First-principles data

gas-phase ion-pair formation e⁻ + MoCl4(OEt) → MoCl4⁻ + OEt⁺ (rearranged) + e⁻ by PBE0-D3(BJ)//ωB97X-D3(BJ) (remark: not checked against measurements) => thermochemical threshold energy at 0 K 5.87 eV
dissociative electron attachment to gas-phase MoCl₅(NCO) producing MoCl₅⁻ and NCO by ωB97M-V//ωB97X-D3(BJ) (remark: not checked against measurements; far from the other functionals) => thermochemical threshold energy at 0 K -3.13 eV
gas-phase dissociative ionization e⁻ + RuMeCl → RuCl + CH3⁺ + 2 e⁻ by r2SCAN-D4//ωB97X-D3(BJ) (remark: not checked against measurements; a ground state's spin is unsure) => thermochemical threshold energy at 0 K 12.44 eV
the gas-phase ion-pair formation e⁻ + MoHF4 → MoHF3⁺ + F⁻ + e⁻ by ωB97M-V//ωB97X-D3(BJ) (remark: not checked against measurements) => thermochemical threshold energy at 0 K 10.02 eV
gas-phase dissociative electron attachment e⁻ + MoMeF → MoF + CH3⁻ by r2SCAN-D4//ωB97X-D3(BJ) (remark: not checked against measurements) => thermochemical threshold energy at 0 K 2.44 eV
electron-induced heterolytic dissociation Mn(CO)₄ → Mn(CO)₃⁻ + CO⁺ in the gas phase by PBE0-D3(BJ)//ωB97X-D3(BJ) (remark: not checked against measurements; the double hybrid and the other functionals disagree; a ground state's spin is unsure) => thermochemical threshold energy at 0 K 13.91 eV
gas-phase ion-pair formation e⁻ + Ir(MeCp)(C2H4) → Ir(C2H4)⁺ + MeCp⁻ + e⁻ by r2SCAN-D4//ωB97X-D3(BJ) (remark: not checked against measurements) => thermochemical threshold energy at 0 K 9.91 eV
gas-phase dissociative electron attachment e⁻ + SiF(NHMe) → Si(NHMe)⁻ + F by B2GP-PLYP-D3(BJ)//ωB97X-D3(BJ) (remark: not checked against measurements; a ground state's spin is unsure) => thermochemical threshold energy at 0 K 6.28 eV